Calculations on the band of the symmetric C-H stretch of CH3 bonded to C (one mode per cell) at the reacting site after the step O-H* + Hf(MeCp)2Me(OMe) → O-Hf(MeCp)Me(OMe)* + MeCpH on hydroxylated (101) face of α-cristobalite SiO2 with 4.9 OH nm⁻² present as single silanols (slab model with a cell area of 1.6 nm²) with r²SCAN+rVV10 (remark: such values missed their lab check in r2SCAN+rVV10; the product may have lower forms) yield a harmonic vibrational frequency of 3015 cm^-1, a Morse estimate of the anharmonic vibrational wave number of 2885 cm^-1 and a harmonic frequency of the deuterated isotopologue (D replacing H) of 2168 cm^-1.